Calculated properties

formula & case & method & remark & excess normal force per unit width per face along the 7.14 Å cell edge (positive in tension) [N/m] & excess in-plane normal force per unit width per face perpendicular to the 7.14 Å cell edge (positive in tension) [N/m] & excess shear stress abs(σ12) per slab surface (axis 1 along the 7.14 Å lattice vector) [N/m] \\
\hline
substrate-free Hf0.5Zr0.5O2 film with a thickness of 5 cation layers, cut parallel to the (111) plane of the polar Pca21 crystal & polar axis c, Hf and Zr in alternate planes, with 3 H2O taken up on each face per 45 Å² cell & r2SCAN+rVV10 & not checked against measurements; includes the effect of the field from its faces' net charge & -1.08 & -0.17 & 0.35 \\